Calculated properties

According to GGA-PBEsol, monoclinic InAl2GaAsPSb2 [Cm] has a mean electron effective mass of 0.08 electron masses.

According to LDA+U, MoW2O9 [Cmmm] (remark: doubtful: the cell and its end members may not have kept one structure) has an energy of mixing from WO3 and MoO3 in the P6/mmm structure of 0.760 meV/atom.

At the rSCAN level, a (110) film of AlAs (about 12 Å thick) shows an ionization potential of 5.66 eV.

At the GGA-PBEsol level, trigonal Mg2STe(11-20) surface [P3m1] (4.3 Å thin film) shows a surface energy of 0.32 J/m².